the aqueous oxidation of the Ge-Ge bond of GeH2(OH)-GeH3 (a cluster model of germanium) by peracetic acid with HF, 3 further explicit waters, etchant at 1 mol/L, its parts already together, multistep oxidation by r²SCAN-D4/SMD//B3LYP-D4 (remark: this method missed its lab check; ωB97M-V's barriers for Ge and SiGe are far above those from measured etch rates) → activation free energy at 25 °C (largest rise from the reactants or any earlier minimum) 65.5 kJ/mol, log10 of the Eyring rate constant per bond (s⁻¹) at 25 °C and 1 M preassociated etchant 1.3